First-principles data

Calculations on H in an interstitial position in half-Heusler PtTiGe with the study of a defect (r2SCAN, against HSE06's band edges) yield a defect formation enthalpy at mid-gap E_F under the growth conditions most favourable to the defect of 1.89 eV and an E_f(H_i⁺, E_F = E_VBM) of 1.08 eV. With the study of a defect (r2SCAN+rVV10, against HSE06's band edges), we obtain for Si at the P position in ThPI [R3̄m] a defect formation enthalpy at mid-gap E_F under the growth conditions most favourable to the defect of 1.66 eV. With the study of a defect (r2SCAN, against HSE06's band edges), we obtain for Fe at the Co position in half-Heusler CoTiSb [F4̄3m] a defect formation enthalpy at mid-gap E_F under the growth conditions most favourable to the defect of 0.15 eV. With the study of a defect (r2SCAN, against HSE06's band edges), we obtain for As at the Se position in SiSe₂ [I4̄2d] a defect formation enthalpy at mid-gap E_F under the growth conditions most favourable to the defect of 1.00 eV. Calculations on P at the S position in AlZn₂CuS₄ [I4̄2m] with the study of a defect (r2SCAN, against HSE06's band edges) yield a defect formation enthalpy at mid-gap E_F under the growth conditions most favourable to the defect of 0.80 eV. With the study of a defect (r2SCAN+rVV10, against HSE06's band edges, with one trapped carrier's self-interaction removed), we obtain for Li at the Mg position in PdMgO₃ [R3̄] a defect formation enthalpy at mid-gap E_F under the growth conditions most favourable to the defect of 0.67 eV. With the study of a defect (r2SCAN, against HSE06's band edges, with one trapped carrier's self-interaction removed), we obtain for P on S's site in LiCuZnAl2S5 [C2221] a defect formation enthalpy at mid-gap E_F under the growth conditions most favourable to the defect of 0.12 eV. With the study of a defect (r2SCAN, against HSE06's band edges), we obtain for H in an interstitial position in alpha-GaCuO₂ a defect formation enthalpy at mid-gap E_F under the growth conditions most favourable to the defect of 1.73 eV. Calculations on K on Ba's site in Ba2SiS3F2 [Pnma] with the study of a defect (r2SCAN+rVV10, against HSE06's band edges, with one trapped carrier's self-interaction removed) yield a defect formation enthalpy at mid-gap E_F under the growth conditions most favourable to the defect of 0.38 eV. Calculations on H in an interstitial position in Zn₄CdTe₄S [Imm2] with the study of a defect (r2SCAN+rVV10, against HSE06's band edges) yield a defect formation enthalpy at mid-gap E_F under the growth conditions most favourable to the defect of 2.03 eV. Calculations on H in an interstitial position in TiHfO₄ [P1̄] with the study of a defect (r2SCAN, against HSE06's band edges) yield a defect formation enthalpy at mid-gap E_F under the growth conditions most favourable to the defect of 0.22 eV. Calculations on H in an interstitial position in SbSe₂ [C2/m] with the study of a defect (r2SCAN+rVV10, against HSE06's band edges) yield a defect formation enthalpy at mid-gap E_F under the growth conditions most favourable to the defect of 1.06 eV. With the study of a defect (r2SCAN+rVV10, against HSE06's band edges, with one trapped carrier's self-interaction removed), we obtain for P on S's site in CdZn4S5 [I-4] a defect formation enthalpy at mid-gap E_F under the growth conditions most favourable to the defect of 0.85 eV. With the study of a defect (r2SCAN+rVV10, against HSE06's band edges, with one trapped carrier's self-interaction removed), we obtain for H in an interstitial position in zinc blende BP [F4̄3m] a defect formation enthalpy at mid-gap E_F under the growth conditions most favourable to the defect of 3.32 eV. With the study of a defect (r2SCAN+rVV10, against HSE06's band edges), we obtain for H in an interstitial position in wurtzite AlSb a defect formation enthalpy at mid-gap E_F under the growth conditions most favourable to the defect of 1.60 eV. With the study of a defect (r2SCAN, against HSE06's band edges), we obtain for Ca at the Y position in Y₂O₂Se [P3̄m1] a defect formation enthalpy at mid-gap E_F under the growth conditions most favourable to the defect of -0.24 eV. Calculations on H in an interstitial position in Sn₂CdBeP₄ [I4̄] with the study of a defect (r2SCAN, against HSE06's band edges) yield a defect formation enthalpy at mid-gap E_F under the growth conditions most favourable to the defect of 1.59 eV. Calculations on Na in an interstitial position in In₂BaO₄ [P2₁/c] with the study of a defect (r2SCAN, against HSE06's band edges) yield a defect formation enthalpy at mid-gap E_F under the growth conditions most favourable to the defect of 1.16 eV and a Na_i formation energy (E_F at midgap, elemental Na reference) of -0.20 eV. With the study of a defect (r2SCAN, against HSE06's band edges), we obtain for interstitial H in InGaSb2 [I-42d] a defect formation enthalpy at mid-gap E_F under the growth conditions most favourable to the defect of 1.76 eV. Calculations on Be at the Al position in AlCuS₂ [Pna2₁] with the study of a defect (r2SCAN+rVV10, against HSE06's band edges) yield a defect formation enthalpy at mid-gap E_F under the growth conditions most favourable to the defect of -0.41 eV. Calculations on Li on the Mg site in Mg₂CuLiTe₂I₂ [P4̄2₁m] with the study of a defect (r2SCAN, against HSE06's band edges, with one trapped carrier's self-interaction removed) yield a defect formation enthalpy at mid-gap E_F under the growth conditions most favourable to the defect of -0.08 eV. Calculations on Al at the Si position in RaGeSi₅N₈ [Pmn2₁] with the study of a defect (r2SCAN, against HSE06's band edges, with one trapped carrier's self-interaction removed) yield a defect formation enthalpy at mid-gap E_F under the growth conditions most favourable to the defect of -0.43 eV. With the study of a defect (r2SCAN+rVV10, against HSE06's band edges), we obtain for Zn at the Sc position in Sc₃Mg₄Sb₂N₉ [C2/m] a defect formation enthalpy at mid-gap E_F under the growth conditions most favourable to the defect of 0.72 eV. With the study of a defect (r2SCAN, against HSE06's band edges), we obtain for Cl in an interstitial position in wurtzite-derived ZnSiN₂ a defect formation enthalpy at mid-gap E_F under the growth conditions most favourable to the defect of 7.97 eV and a Cl_i formation energy (E_F at midgap, elemental Cl reference) of 6.00 eV. With the study of a defect (r2SCAN+rVV10, against HSE06's band edges), we obtain for H in an interstitial position in Mo₃W₄NiS₁₄ [R3] a defect formation enthalpy at mid-gap E_F under the growth conditions most favourable to the defect of 1.96 eV. With the study of a defect (r2SCAN, against HSE06's band edges, with one trapped carrier's self-interaction removed), we obtain for Mg at the Sc position in ScYS₃ [Pnma] a defect formation enthalpy at mid-gap E_F under the growth conditions most favourable to the defect of -0.12 eV. Calculations on Sb on Te's site in CdBe3Te4 [Pmn21] with the study of a defect (r2SCAN+rVV10, against HSE06's band edges, with one trapped carrier's self-interaction removed) yield a defect formation enthalpy at mid-gap E_F under the growth conditions most favourable to the defect of 0.25 eV. Calculations on Ca at the La position in La₂KRbS₄ [Pnma] with the study of a defect (r2SCAN+rVV10, against HSE06's band edges, with one trapped carrier's self-interaction removed) yield a defect formation enthalpy at mid-gap E_F under the growth conditions most favourable to the defect of 0.14 eV. Calculations on Cd at the In position in Ga₂InTe₃ [C2/m] with the study of a defect (r2SCAN+rVV10, against HSE06's band edges) yield a defect formation enthalpy at mid-gap E_F under the growth conditions most favourable to the defect of 0.33 eV. Calculations on Ge at the As position in Ta₂Cs₃As₄O₁₂Cl [P2₁/m] with the study of a defect (r2SCAN, against HSE06's band edges) yield a defect formation enthalpy at mid-gap E_F under the growth conditions most favourable to the defect of 1.34 eV. With the study of a defect (r2SCAN+rVV10, against HSE06's band edges, with one trapped carrier's self-interaction removed), we obtain for Cu at the Zn position in zinc blende ZnSe a defect formation enthalpy at mid-gap E_F under the growth conditions most favourable to the defect of 0.12 eV. With the study of a defect (r2SCAN+rVV10, against HSE06's band edges), we obtain for H in an interstitial position in SnCaTe₂ [R3̄m] a defect formation enthalpy at mid-gap E_F under the growth conditions most favourable to the defect of 1.56 eV.